DFT results

- Cs2MnN4Re in Cmc21: r²SCAN density 5.50 g/cc, formation energy ΔE_cp relative to the most competing phases 76 meV per atom, energy of cohesion 4.35 eV per atom